{"compound": "free-standing (100) slab of polar orthorhombic (Pca21) ZrO2 with 6 cation layers", "system": "polar along c, bare 1×2 cell, Ce-doped (1 Ce for Zr per 51 Å² cell), dopants in the innermost layers", "method": "r2SCAN on r2SCAN+rVV10 geometries", "remark": "not checked against measurements; the doped film is only metastable", "ΔE_sol per Ce, C1 CeO2 → m-ZrO2 [eV per Ce]": 0.585, "magnitude of the doping-induced change in the vacuum-level step [eV]": 0.05}